Simulation summary

- GaAlSb2 (112) (P-4m2), slab: large: the study of adsorption in HSE06+D4 (starting from r2SCAN's structures) ΔE_ads(CO) at the HSE06-D4 level -0.72 eV
- Ba2MoO4 (001) (I4/mmm): the study of adsorption in HSE06+D4 (starting from r2SCAN's structures) ΔE_ads(CO) at the HSE06-D4 level -0.86 eV
- Cd4TeSe3 (010) (Pmm2): the study of adsorption in HSE06+D4 (starting from r2SCAN+rVV10's structures) ΔE_ads(CO) at the HSE06-D4 level -0.37 eV
- HgIn4Te3 (10-1) (P2/c): the study of adsorption in HSE06+D4 (starting from r2SCAN+rVV10's structures) ΔE_ads(CO) at the HSE06-D4 level -0.17 eV
- CuC2H4SI (P-1), (001) surface, slab: large: the study of adsorption in HSE06+D4 (starting from r2SCAN+rVV10's structures) ΔE_ads(CO) at the HSE06-D4 level -0.11 eV
- NbMoB3 (010) (Cmcm): the study of adsorption in HSE06+D4 (starting from r2SCAN's structures) ΔE_ads(CO) at the HSE06-D4 level -2.37 eV
- Ag2CdSiTeS3 (010) (Cm): the study of adsorption in HSE06+D4 (starting from r2SCAN+rVV10's structures) ΔE_ads(CO) at the HSE06-D4 level -0.46 eV
- AgBi4Te7 (0001) (P-3m1): the study of adsorption in HSE06+D4 (starting from r2SCAN+D4's structures) ΔE_ads(CO) at the HSE06-D4 level -0.10 eV
- orthorhombic SiS2 (Ibam), (110) surface: the study of adsorption in HSE06+D4 (starting from r2SCAN+rVV10's structures) ΔE_ads(CO) at the HSE06-D4 level -0.17 eV
- GeSiS4 (110) (I-4): the study of adsorption in HSE06+D4 (starting from r2SCAN+rVV10's structures) ΔE_ads(CO) at the HSE06-D4 level -0.32 eV
- Ti3Nb2MoB4 (012) (P2/m): the study of adsorption in HSE06+D4 (starting from r2SCAN's structures) ΔE_ads(CO) at the HSE06-D4 level -3.252 eV
- TbCrTeO6 (10-12) (P-31c): the study of adsorption in HSE06+D4 (starting from r2SCAN's structures) ΔE_ads(CO) at the HSE06-D4 level -0.75 eV